* Ga3AlP4 in P-43m, Pt on Ga's site, an ordered alloy: DD-RSH-CAM nearest-neighbour distance d$_{NN}$ of Pt (neighbour: P), charge +1 2.30 Å, magnitude of the Pt displacement from its lattice site for defect charge +1 0.23 Å, nearest-neighbour distance d$_{NN}$ of Pt (neighbour: P), charge 0 2.34 Å, magnitude of the Pt displacement from its lattice site for defect charge 0 0.01 Å, nearest-neighbour distance d$_{NN}$ of Pt (neighbour: P), charge -1 2.32 Å, magnitude of the Pt displacement from its lattice site for defect charge -1 0.19 Å
* α-aluminium oxide in R-3c, Mg$_{\mathrm{Al}}$-Zr$_{\mathrm{Al}}$, charge 0, atom: Mg with 6 O at 1.90 to 2.13 Å, part of the defect: r2SCAN ground-state Bader charge of Mg 1.66 e
* amorphous Ga-Zn oxide (Ga:Zn = 1:5), Zn atom (bonded to 4 O; 2.66 Å from the defect) at interstitial H (charge -1; as H on metal; nearest metals Zn at 1.6 Å, Zn at 1.7 Å, Zn at 2.7 Å, Zn at 2.9 Å and Zn at 3.0 Å): LAK on r2SCAN geometries (remark: such values missed their lab check; a learned potential made the glass; usually not the lowest form at this charge; includes a lasting rearrangement of the glass; the sign means little, as η is near 1) electric quadrupole interaction constant C_Q(⁶⁷Zn) -26.1 MHz
* wurtzite beryllia, Cr$_{\mathrm{i}}$ center, most stable configuration on the diffusion path: HSE06 (remark: the supercell may bias an open shell's anisotropy; not checked against measurements) lowest eigenvalue of the elastic dipole tensor in charge state 0 (positive for lattice expansion) 24.4 eV, middle principal value of the elastic dipole tensor P$_{ij}$ at q = 0 (positive = expands the crystal) 24.8 eV, maximum eigenvalue of the elastic dipole tensor P$_{ij}$ for q = 0 (positive = expansive) 41.0 eV
* H-terminated Si(110) (apart from the reaction site), band of the Si-H stretch of SiH bonded to three Si (2 modes per cell) beside the reacting site before the step AsH3(g) → AsH2* + H* (at two bonded surface atoms (bare Ge and bare Ge)), cell covering 1.3 square nanometres: r2SCAN+rVV10 harmonic band position averaged over modes with intensities as weights 2141 cm-1, fundamental frequency in the Morse oscillator model 2061 cm-1, ν̃_harm with H replaced by ²H 1540 cm-1
* amorphous gallium zinc oxide with an atomic Ga:Zn ratio of 1:1, Zn atom (bonded to 3 O; to 4 O without the defect; 1.78 Å from the defect) at an O vacancy (charge 0; the missing O was bonded to 1 Ga and 3 Zn; nearest metals Zn at 1.6 Å, Ga at 1.6 Å, Zn at 1.8 Å, Ga at 3.0 Å and Zn at 3.0 Å): r2SCAN (remark: such values missed their lab check; a learned potential made the glass) electric quadrupole interaction constant C_Q(⁶⁷Zn) 27.2 MHz, asymmetry parameter of the nuclear quadrupole interaction 0.20
* TiAl in P4/mmm, interstitial Cl, most stable site, Cl next to 1 Al and 4 Ti, host Al displaced off the lattice sites, Cl taken from HCl with release of H2: r2SCAN (remark: not checked against measurements; run without spin, though r2SCAN would give the crystal moments) solution energy without ZPE correction 3.05 eV, heat of solution with zero-point correction 3.07 eV
* INT2 of the aqueous acid hydrolysis of the Si–N bond in the SiF$_{3}$–N(SiH$_{3}$)$_{2}$ silicon nitride model cluster with H$_{3}$O⁺, 1 further explicit water, etchant at 1 mol/L, associative path; at this point: adduct: B3LYP-D4/C-PCM length of the Si–N bond to the leaving group 1.921 Å, interatomic distance between Si and O in the new bond 1.788 Å, bond angle between the newly attached and departing groups 175 degrees